Crystal, Case, Functional, Remark, Smallest Cu-Si spacing around the Cu solute [Å], Smallest Cu-Ti spacing around the Cu solute [Å], Smallest Cu-W spacing around the Cu solute [Å], Bader partial charge of the Cu impurity atom [e], m_Hirshfeld of the Cu solute [Bohr magnetons], V_Voronoi of the Cu solute [Å³]
Cu substituting for Si at the tetragonal WSi2(110)/Ti-terminated TiN(111) coincidence interface, "minimum-energy site, areal solute density 1/0.71 nm⁻², commensurate 4:9 surface cells, θ = 0.2°, ε(TiN) = 1.2%, 0.4%", DFT (r2SCAN), "an idealized interface, with no sites tried inside the TiN", 2.47, 2.63, 2.67, -0.42, 0.00, 14.1